DFT results

According to r²SCAN, CaAu10In (Pmmm) has a Bader volume averaged over Ca sites of 14.8 Å^3, a Bader volume averaged over Au sites of 21.0 Å^3 and a Bader volume averaged over In sites of 23.2 Å^3. According to r²SCAN+rVV10, CeRb3Se8Y3 (R-3m, no. 166) has a Bader volume averaged over Rb sites of 28.9 Å^3, a Bader volume averaged over Ce sites of 19.4 Å^3, a Bader volume averaged over Y sites of 15.3 Å^3 and a Bader volume averaged over Se sites of 39.3 Å^3. According to r²SCAN, Fe3IrPt6 (P2_1/m, no. 11) has a Bader volume averaged over Fe sites of 9.9 Å^3, a Bader volume averaged over Ir sites of 15.2 Å^3 and a Bader volume averaged over Pt sites of 16.6 Å^3. At the r²SCAN+rVV10 level, ReSe2Cl12 (Fdd2) shows a Bader volume averaged over Re sites of 13.3 Å^3, a Bader volume averaged over Se sites of 14.4 Å^3 and a Bader volume averaged over Cl sites of 28.1 Å^3. At the r²SCAN level, Mg2Rh3Zr3 (P6_3/mcm, no. 193) shows a Bader volume averaged over Mg sites of 5.6 Å^3, a Bader volume averaged over Zr sites of 16.3 Å^3 and a Bader volume averaged over Rh sites of 28.2 Å^3. According to r²SCAN, CaClHO (P6_3mc, no. 186) has a Bader volume averaged over Ca sites of 12.7 Å^3, a Bader volume averaged over O sites of 17.8 Å^3, a Bader volume averaged over H sites of 2.4 Å^3 and a Bader volume averaged over Cl sites of 30.6 Å^3. At the r²SCAN level, InMoNb14 (P4/mmm, no. 123) shows a Bader volume averaged over Nb sites of 17.7 Å^3, a Bader volume averaged over Mo sites of 19.2 Å^3 and a Bader volume averaged over In sites of 21.4 Å^3. According to r²SCAN+rVV10, AgAs2Ba (Cmcm, no. 63) has a Bader volume averaged over Ba sites of 26.7 Å^3, a Bader volume averaged over Ag sites of 20.2 Å^3 and a Bader volume averaged over As sites of 26.4 Å^3. According to r²SCAN, MgPd4Sc5 (P4/mmm, no. 123) has a Bader volume averaged over Sc sites of 12.1 Å^3, a Bader volume averaged over Mg sites of 22.8 Å^3 and a Bader volume averaged over Pd sites of 26.7 Å^3. At the r²SCAN level, InNa2O4Sc (P2/m, no. 10) shows a Bader volume averaged over Na sites of 7.9 Å^3, a Bader volume averaged over Sc sites of 8.4 Å^3, a Bader volume averaged over In sites of 11.8 Å^3 and a Bader volume averaged over O sites of 15.0 Å^3. At the r²SCAN+rVV10 level, Ba8PPt3 (R-3m, no. 166) shows a Bader volume averaged over Ba sites of 46.8 Å^3, a Bader volume averaged over Pt sites of 44.4 Å^3 and a Bader volume averaged over P sites of 42.2 Å^3. At the r²SCAN+rVV10 level, Br5InRb2Sn (Cmc2_1, no. 36) shows a Bader volume averaged over Rb sites of 29.5 Å^3, a Bader volume averaged over In sites of 34.0 Å^3, a Bader volume averaged over Sn sites of 23.4 Å^3 and a Bader volume averaged over Br sites of 40.7 Å^3. At the r²SCAN level, Mg6RhZn (I4/mmm, no. 139) shows a Bader volume averaged over Mg sites of 12.8 Å^3, a Bader volume averaged over Rh sites of 45.2 Å^3 and a Bader volume averaged over Zn sites of 28.2 Å^3. According to r²SCAN, Hf2Zr6Fe (P-62m) has a Bader volume averaged over Hf sites of 29.1 Å^3, a Bader volume averaged over Zr sites of 19.3 Å^3 and a Bader volume averaged over Fe sites of 22.3 Å^3. At the r²SCAN level, Be2Pd3Ti (P4/mmm, no. 123) shows a Bader volume averaged over Ti sites of 10.7 Å^3, a Bader volume averaged over Pd sites of 19.8 Å^3 and a Bader volume averaged over Be sites of 2.5 Å^3. At the r²SCAN+rVV10 level, Cs2Zn3S4 (Ibam) shows a Bader volume averaged over Cs sites of 34.1 Å^3, a Bader volume averaged over Zn sites of 13.2 Å^3 and a Bader volume averaged over S sites of 29.5 Å^3. At the r²SCAN level, PtSc2 (P-62m, no. 189) shows a Bader volume averaged over Sc sites of 12.1 Å^3 and a Bader volume averaged over Pt sites of 37.1 Å^3. At the r²SCAN level, Rb2Cd3(SO4)3(OH)2·2H2O (Cmc2_1, no. 36) shows a Bader volume averaged over Rb sites of 26.6 Å^3, a Bader volume averaged over Cd sites of 14.8 Å^3, a Bader volume averaged over H sites of 2.0 Å^3, a Bader volume averaged over S sites of 3.5 Å^3 and a Bader volume averaged over O sites of 16.4 Å^3. At the r²SCAN level, Al5Co4Pd (P4/mmm, no. 123) shows a Bader volume averaged over Co sites of 18.2 Å^3, a Bader volume averaged over Pd sites of 20.3 Å^3 and a Bader volume averaged over Al sites of 5.4 Å^3. At the r²SCAN level, Al2Ni8Si (C2/m, no. 12) shows a Bader volume averaged over Ni sites of 12.3 Å^3, a Bader volume averaged over Al sites of 5.2 Å^3 and a Bader volume averaged over Si sites of 11.1 Å^3. According to r²SCAN, AlCa2Pt2Sn3 (Cm, no. 8) has a Bader volume averaged over Ca sites of 14.0 Å^3, a Bader volume averaged over Pt sites of 29.6 Å^3, a Bader volume averaged over Al sites of 11.2 Å^3 and a Bader volume averaged over Sn sites of 25.7 Å^3. At the r²SCAN+rVV10 level, As4Ba3Pt (Immm, no. 71) shows a Bader volume averaged over Ba sites of 29.1 Å^3, a Bader volume averaged over Pt sites of 28.6 Å^3 and a Bader volume averaged over As sites of 30.8 Å^3. At the r²SCAN level, YZn5 (P6_3/mmc, no. 194) shows a Bader volume averaged over Y sites of 16.4 Å^3 and a Bader volume averaged over Zn sites of 16.7 Å^3. At the r²SCAN+U level, BaF5Ni (Immm, no. 71) shows a Bader volume averaged over Ba sites of 22.6 Å^3, a Bader volume averaged over Ni sites of 7.2 Å^3 and a Bader volume averaged over F sites of 12.8 Å^3.